CuSiSO2 [Pmc21, #26] by DFT-LDA (remark: doubtful: it includes the strain energy of another functional's geometry) → energy relative to the composition-weighted average of CuSiO3 and CuSiS3 in their Pmma forms -7.927 meV per atom